With DFT-PBE, we obtain for tetragonal Ta3Ru5B2 in P4/mbm, #127 (uniaxially strained by -3.6% along [110]) a mean transverse strain ε_trans of 1.051 %.